Simulation summary

[HSE06] ordered Hf0.5Zr0.5O2 (P-1), Fe at an interstitial site (Fe_i), alloy with an ordered atomic arrangement (remark: a lower state may be missing; less sure for a partly filled d or f shell; the host's gap may be too narrow; this method missed its lab check): transition level ε(0/-1) measured from the VBM = 4.98 eV, transition level ε(0/-1) measured down from the CBM = 0.47 eV
[PBEsol on HSE06 geometries] diamond (C), native C interstitial (C_i), charge -1, spin 1/2, about C2v symmetry, nucleus: C with 4 C at 1.40 to 1.58 Å, 2.2 Å from the atom with the most spin, mean of 2 alike: isotropic HFCC for ¹³C = 55.8 MHz, ¹³C anisotropic hyperfine parameter b (A∥ = a + 2b) = 4.64 MHz, spin density integrated over the atom's Voronoi cell = 0.036 electrons
[transition-state theory on ωB97M-V//PBE0-D3(BJ)] gas-phase reaction ZnCl(NHEt) → ZnHCl + HN=CHMe (remark: not checked against measurements): common logarithm of the unimolecular rate coefficient in the high-pressure limit (s⁻¹), 200 °C = -6.5, common logarithm of the unimolecular rate coefficient in the high-pressure limit (s⁻¹), 300 °C = -3.1, common logarithm of the unimolecular rate coefficient in the high-pressure limit (s⁻¹), 400 °C = -0.7
[RPBE on rescaled rev-vdW-DF2 geometries] single Al dopant replacing a host atom 4.5 Å under the Pd(111) surface (remark: the same calculation in rev-vdW-DF2 missed its lab check on pure metals): substitution energy of Al for Pd relative to bulk Al and bulk Pd = -2.77 eV
[RPBE//r2SCAN+rVV10] Mo (110), bare, reaction triazole → C2H2N3* + H* (by C-H scission; triazole = 1,2,4-triazole), surface cell area 1.12 nm² (remark: not checked against measurements): reaction energy before product desorption, relative to the separated reactants, with the surface annealed = -1.66 eV
[ωB97M-V//ωB97X-D3(BJ)] gas-phase dissociative ionization e⁻ + Mo(tBu)Cl5 → MoCl5⁺ + tBu + 2 e⁻ (remark: not checked against measurements; the neutral has a lower form): thermodynamic threshold (T = 0 K) = 9.54 eV
[PBE0-D3(BJ)//ωB97X-D3(BJ)] gas-phase dissociative ionization e⁻ + Te(SiMe3)Cl → TeCl⁺ + SiMe3 + 2 e⁻ (remark: not checked against measurements): thermodynamic threshold (T = 0 K) = 11.67 eV
[r2SCAN+rVV10] Pt (111), bare, HfCl4 adsorbed on a full inhibitor layer of bis(dimethylamino)dimethylsilane (bound by SiMe2(NMe2)2 → SiC6H17N2* + ½ H2; 1.2 per nm²), surface cell area 1.67 nm²: d_min(Cl_molecule–Pt_surface) = 2.48 Å, d_min(Hf_molecule–Pt_surface) = 2.68 Å, h(Hf) of the precursor above the uppermost heavy atom of the unperturbed layer = -2.4 Å, q_Bader of the adsorbed molecule = -0.15 e
[PBE0-D3(BJ)//ωB97X-D3(BJ)] gas-phase dissociative electron attachment e⁻ + SiH3(OtBu) → SiH3⁻ + OtBu (remark: not checked against measurements): thermodynamic threshold (T = 0 K) = 3.15 eV
[r2SCAN+rVV10] hydroxylated monoclinic HfO2(-111), with 2.3 terminal OH and 2.3 bridging OH per nm², surface O atom (bonded to Hf, and to Hf of the adsorbate; accepting an H bond from O; 0.1 Å above the adsorbate-free surface's top heavy atom) beside the adsorbed product of the step O-Hf(MeCp)2(OMe)* + H2O → O-Hf(MeCp)2(OH)* + MeOH (earlier: Hf(MeCp)2Me(OMe) binds at O-H and loses Me as CH4), coverage 0.76 per nm² (remark: the product may have lower forms): internuclear distance of the oxygen-hafnium bond = 2.02 Å, O–Hf bond length to the adsorbate = 1.94 Å, H-bond distance as acceptor, measured to the H on the donor O = 2.02 Å
[r2SCAN+rVV10] RuAl(110) (clean surface), Al atom (bonded to 3 N, and to 2 Ru and Al of the surface) of intact adsorbed Al(NMe2)3, adsorbate coverage of 1.00 per nm²: d_min(Al–N) = 1.90 Å, largest bond length d(Al–N) = 1.92 Å, distance from adsorbate Al to the bonded surface Ru atom = 2.64 Å, Al–Al_surf bond length = 2.73 Å, Δz above the uppermost heavy atom of the adsorbate-free surface = 2.2 Å
[HSE06 + Boltzmann transport with a constant relaxation time] intermetallic Zr5InPb3 (P6_3/mcm), geometry optimized at the r²SCAN level (remark: the same calculation in r2SCAN missed its lab check on Hall coefficients for a constant mean free path; so anisotropic that a polycrystal's value can lie far from the mean): ordinary low-field Hall coefficient RH for B ∥ a at 295 K (negative for electrons) = -2.59 ×10⁻¹⁰ m³/C, ordinary part of the weak-field Hall coefficient at 295 K for H//c (RH < 0 if electron-like) = -7.71 ×10⁻¹⁰ m³/C, ordinary RH at 295 K (low-field limit, directional average, negative if electron-like) = -4.30 ×10⁻¹⁰ m³/C